Task: estimate the vdW-DF2 result for HfCp(NMe2)3 adsorbed on bare Rh (111) (molecular adsorption, coverage 1.01 nm⁻²) (remark: partly dissociated, with a bond stretched by over 18%).
Answer: shortest bond from adsorbate Hf to surface Rh 2.69 Å